Calculated properties

| Compound | Symmetry | Case | Theory | V/N [Å³/atom] |
|---|---|---|---|---|
| BaPd2SbBi | Pmm2 | -2.4% biaxial strain in the (001) plane | SevenNet-0 (machine-learned potential) | 26 |